Within r2SCAN on HSE06 geometries, Cl on O's site next to a vacancy of O in monoclinic ZrO2 [P21/c] (charge 0, spin 1/2, on the O site with 3 Zr at a mean 2.09 Å and the O site with 3 Zr at a mean 2.09 Å, about C1 symmetry, nucleus: Zr with 6 O at 2.03 to 2.32 Å and 1 Cl at 2.47 Å, 4.59 Å from the atom with the most spin) (remark: hardly checked against measurements for such a metal; much of the isotropic part may be the PAW potential's error; the isotropic part is numerically unsure by about 3 MHz; the orbital term is left out, and may be large; the isotropic part lacks core polarization; in a test radical the isotropic part was over 25% off the all-electron value) is found to have an isotropic ⁹¹Zr hyperfine coupling a of -5.41 MHz.